O(ads) on bare Cu(111), atomic adsorption, surface coverage 1.14 /nm² | RPBE | shortest bond from adsorbate O to surface Cu: 1.91 Å